With RPBE on rescaled r²SCAN geometries, we obtain for a self-supporting film (orientation (10-10), thickness 3.09 nm) of Os (osmium) (space group P6<sub>3</sub>/mmc, #194) (26-atomic-layer slab, Os termination on both sides, each cut 0.79 Å above the adjacent layer, 300 K, current ∥ [1-210]) (remark: not checked against measurements; functionals differ widely on its moments) a Sharvin conductance per unit width of 44.2 G₀/nm, a ballistic electrical conductance divided by cross-section area of 1.10 ×10¹⁵ S/m², a ballistic conductance per unit area relative to bulk of 0.942, a CRTA conductivity divided by the bulk value at identical τ of 0.800 and a G↑/(G↑ + G↓) in the ballistic limit (↑ = majority spin) of 51 %.